Computed values

amorphous In-Zn oxide (In:Zn = 5:1), 12 O atoms (those within 4 Å of the defect) at an O vacancy holding one H (charge +1; as H on metal; the missing O was bonded to 3 In; nearest metals In at 2.1 Å, In at 2.3 Å, In at 2.4 Å, Zn at 3.1 Å and In at 3.8 Å) / r²SCAN (remark: not checked against measurements; a learned potential made the glass; without the cell's charged background, about 0.2 eV higher per unit of positive charge) / mean initial-state O 1s binding-energy shift (relative to the same atoms without the defect) 0.15 eV
clean monoclinic HfO2(-111) surface, surface O atom (bonded to 3 Hf, and to S of the adsorbate; 0.2 Å below the adsorbate-free surface's top heavy atom) beside reacted SF4 (split into F3S (on Hf and O) and F (on Hf)), coverage 0.76 per nm² / PBEsol ΔSCF on r2SCAN+rVV10 geometries (remark: its lab check passed, but had no case like this; other products may be lower) / core-level O 1s binding energy (from the vacuum level of the adsorbate-free surface, calibrated to one measured line) 538.60 eV / core-level O 1s binding-energy shift (relative to the substrate's own line) 2.95 eV
C3≡Si• dangling bond near the Al2O3/4H-SiC(0001) interface, 0.8 Å into the 4H-SiC from interface 1, the Si face, (0001), of 4H-SiC against Al2O3, total charge 0, reaction: Si-H → H in one of that atom's back bonds / RPBE + transition-state theory with a kT/h prefactor (remark: one path at one site in one model; the same calculation in HSE06 missed its lab check) / log10 of the zero-point-corrected forward rate per second (at 125 °C) -26.7 / log10 of the zero-point-corrected forward rate per second (at 400 °C) -10.3
gaseous Mo(EtCp)(NO), name: (ethylcyclopentadienyl)(nitrosyl)molybdenum / G0W0@ωB97X-D3(BJ)//ωB97X-D3(BJ) (remark: not checked against measurements; a ground state's spin is unsure) / binding energy of occupied level 7 (counted from the highest, with levels of like energy grouped) 9.5 eV / binding energy of occupied level 8 (counted from the highest, with levels of like energy grouped) 10.0 eV / binding energy of occupied level 9 (counted from the highest, with levels of like energy grouped) 12.4 eV / binding energy of occupied level 10 (counted from the highest, with levels of like energy grouped) 12.6 eV / binding energy of occupied level 11 (counted from the highest, with levels of like energy grouped) 13.5 eV / binding energy of occupied level 12 (counted from the highest, with levels of like energy grouped) 13.8 eV
a regular Ga-O bond near the interface of SiO2 on the polar faces of GaN, 0.0 Å into the GaN from interface 1, the Ga face, (0001), of GaN against SiO2, total charge 0, reaction: among the atoms of Ga-O + HF, a step that breaks Ga-O, Ga-F and O-H and forms Ga-F, Ga-O and O-H / RPBE (remark: one path at one site in one model; may include a change elsewhere in the stack; not checked against measurements) / reaction energy (final less initial state) -0.76 eV
wurtzite-type AlN with beryllium substituted on 25% and hafnium on 25% of the cation sites, stress-free, one quasi-random Al24Be12Hf12N48 cell, lowest unconstrained path found for polarization reversal in 48 formula units / HSE06 on r2SCAN+rVV10 geometries (remark: not checked against measurements) / switching barrier 48.1 meV per formula unit
TaN(001)/a-Al2O3/TaN(001) stack, Al atom (bonded to 5 O at 1.76 to 2.12 Å; 5.0 Å into the amorphous Al2O3 from the electrode's outer plane) in a stack / LAK ΔSCF on r2SCAN geometries (remark: atoms' shifts narrowly missed their lab check; one small model of the interface; the stack has a lower, rebuilt form; the shift's zero is unsure by a few tenths of an eV; the frozen core made Al's shifts 12% off in test molecules) / core-level Al 2p binding-energy shift (relative to the mean line 3 to 5.5 Å from the metal in the amorphous Al2O3) 0.30 eV
Nb_i in a-SiN:H ([H] = 20 at.%), mean over cells' lowest sites / r²SCAN (remark: not checked against measurements; the glass is a bond-switching model; the guest binds to a flaw of the glass in some cells; inside a band) / transition level above valence band (+4/+3) -0.29 eV